Simulation summary

LiNbO3-type ZnSnO3 (R3c), +4.5% uniaxial strain along [1-100], other dimensions held by PET-MAD-S 1.6 (machine-learned potential) → E_strain 21.47 meV per atom, σ_uniaxial (tensile > 0) 13.03 GPa